Simulation summary

Compound	System	Functional	Remark	Result
the reaction Co(iPr-amd)2* → Co(CH3CH(CH2)NC(CH3)NCH(CH3)CH3)(iPr-amd)* + H* on Al/Co-terminated CoAl(110)	iPr-amd: N,N'-diisopropylacetamidinate	r2SCAN+rVV10//rev-vdW-DF2	this method puts whole depositions too far uphill; the energy of spin polarization is rev-vdW-DF2's; the program warned about an electronic state; may be off by tenths of an eV, from the treatment of spin; may be bound too weakly, as this method favours another spin; the slab's lower magnetic state isn't used	reaction energy (each species adsorbed separately) -1.19 eV
surface step CH2CHCCH2* + O* → CH2CHCCH* + OH* on the (211) face of rhodium	-	RPBE//rev-vdW-DF2	not checked against measurements	reaction energy (each species adsorbed separately) -0.58 eV
decomposition of surface-bound NH2NH to surface-bound NH2N and hydrogen adatom on Mo(111)	-	r2SCAN+rVV10//rev-vdW-DF2	not checked against measurements	reaction energy (each species adsorbed separately) -0.33 eV
TiN(111), with a full layer of O in the places of the next N, and H on one O in three	reaction O-H* + Hf(NO3)4 → O-Hf(NO3)3* + HNO3, 0.93 nm² cell	optB88-vdW//r2SCAN+rVV10	not checked against measurements; the gaseous product is hardly bound there	reaction energy (from the separated reactants to the adsorbed products) -0.81 eV
surface dissociation step H2(ad) → 2 H(ad) on iridium(111) with a pre-existing zinc coverage of 15.5 atoms per nm²	simulation cell of 1.03 nm² in the surface plane	RPBE//rev-vdW-DF2	not checked against measurements	reaction energy (each species adsorbed separately) 1.08 eV
surface step CH2C(C)CH2* + O* → CH2C(C)CH* + OH* on the (0001) face of ruthenium	-	rev-vdW-DF2	not checked against measurements	reaction energy (each species adsorbed separately) 0.83 eV
the reaction AlH2* → AlH* + H* on Al/Sc-terminated Al3Sc(111)	-	optB88-vdW//rev-vdW-DF2	this method puts whole depositions too far uphill	reaction energy (each species adsorbed separately) -0.06 eV
amorphous HfO2 surface with an OH density of 6.7 nm⁻²	reaction [C2H2N3]* + Hf(NMe2)4 → NMe2* + [C2H2N3]Hf(NMe2)3* (Hf(NMe2)4 = tetrakis(dimethylamido)hafnium) at a full inhibitor layer of 1,2,4-triazole (bound by triazole + OH* → C2H2N3* + H2O; 4.2 per nm²), less one molecule per cell,, lateral cell area: 1.19 nm²	r2SCAN+rVV10	not checked against measurements; one patch of a glass that a learned potential made	reaction energy (from the separated reactants to the adsorbed products) -1.04 eV
Cu2O(100) with 5.6 bridging OH per nm² (a model of copper's native oxide)	reaction O-H* + Ru(tmm)(CO)3 → O-Ru(CO)3(tmm·H)* (Ru(tmm)(CO)3 = tricarbonyl(trimethylenemethane)ruthenium) at a full inhibitor layer of acetylacetone (enol) (bound by Hacac + OH* → C5H7O2* + H2O; 2.8 per nm²), 1.43 nm² cell	optB88-vdW//r2SCAN+rVV10	not checked against measurements	reaction energy (from the separated reactants to the adsorbed products) 1.80 eV
the reaction SiH2Cl2* → SiHCl2* + H* on Si-terminated CoSi2(111) precovered with 16.1 Si per nm²	1.12 nm² cell	r2SCAN+rVV10//rev-vdW-DF2	not checked against measurements	reaction energy (each species adsorbed separately) -1.03 eV
dissociation of adsorbed Ti(CH3)2 into adsorbed Ti(CH2)(CH3) and adsorbed H on the Si-terminated (021) surface of C49-TiSi2 (indexed with a < c < b)	-	RPBE//rev-vdW-DF2	this method puts whole depositions too far uphill; a bond is so stretched that an adsorbate may be little more than its pieces	reaction energy (each species adsorbed separately) -0.11 eV
bare Cu(111)	reaction [C2H5O]* + Hf(MeCp)2Me(OMe) → Me* + [C2H5O]Hf(MeCp)2(OMe) (Hf(MeCp)2Me(OMe) = methoxo(methyl)bis(methylcyclopentadienyl)hafnium) at a full inhibitor layer of ethanol (bound by EtOH → C2H5O* + ½ H2; 4.7 per nm²), less one molecule per cell,, 1.48 nm² cell	r2SCAN+rVV10	not checked against measurements	reaction energy (from the separated reactants to the adsorbed products) -1.35 eV; reaction energy (from the separated reactants to the separated products) -0.54 eV
a-Al2O3 surface terminated by OH (7.2 nm⁻²), with Ru(PhEt)(Et-chd) anchored through Ru to the O of a surface O-H group whose H has moved to the Et-chd ligand	reaction Ru(PhEt)(Et-chd·H)* + H2 → RuH(PhEt)(Et-chd·H)* + H* (with that H on an atom that held the fragment), lateral cell area: 1.11 nm²	ωB97M-V//r2SCAN+rVV10	not checked against measurements; a product has no bond to the surface, and might desorb; one patch of a glass that a learned potential made; other bonds change too; the reference surface relaxed to a lower form; the slab has a lower form; the surface rearranged as it relaxed	reaction energy (from the separated reactants to the adsorbed products) -1.10 eV
the reaction RhCl(CO)2* + AlI2* → Rh(CO)2* + AlClI2* on Al/Rh-terminated RhAl(110)	-	optB88-vdW//rev-vdW-DF2	this method puts whole depositions too far uphill; a pose with a barely broken bond is lower	reaction energy (each species adsorbed separately) -0.81 eV
Si(100)(2×1)-H, one H atop each dimer atom	etch step H(g) → H (on the site's own Si), with the surface's Ge-Si parted (the first reaction of H• near the Si-Si dimer bond of (*Ge)(*Si)(*SiH)SiH; Ge in place of one of the site's Si neighbours), lateral cell area of 1.18 nm²	HSE06-D3(BJ)//r2SCAN+rVV10 with a CCSD(T) cluster correction	not checked against measurements	reaction energy (from the separated reactants to the product) -1.04 eV
reaction Mo((CH3)3CNH)((CH3)3CN)(NH)* + H* → Mo((CH3)3CN)(NH)* + (CH3)3CNH2* on Mo/N-terminated β-Mo2N(001)	-	RPBE//rev-vdW-DF2	this method puts whole depositions too far uphill; the program warned about an electronic state	reaction energy (each species adsorbed separately) -0.01 eV